Calculated properties

Fe1 Hf1 Ir1 Ti1 (F-43m) by r²SCAN → states at Fermi level with spin-orbit coupling 0.41 per eV per atom, cohesive energy with spin-orbit coupling 6.05 eV/atom